First-principles data

| Formula | System | Functional | Remark | Result |
|---|---|---|---|---|
| RuH<sub>2</sub>(PF<sub>3</sub>)<sub>2</sub> adsorbed on Al-terminated RuAl(100) with 7.4 × 10¹⁴ atoms/cm² of predeposited Al | lateral cell area: 1.07 nm² | rev-vdW-DF2 | - | net Bader charge of the adsorbate -2.17 e; change in surface work function after adsorption 0.57 eV; highest harmonic wavenumber of the adsorbate 1708 cm-1 |
| CC(O)CC(CF<sub>3</sub>)O on Al-terminated θ-CuAl<sub>2</sub>(001) | - | rev-vdW-DF2 | the surface itself rearranges | net Bader charge of the adsorbate -3.91 e; change in work function due to adsorption of one adsorbate per 1.83 nm² 0.70 eV; highest harmonic wavenumber of the adsorbate 1572 cm-1 |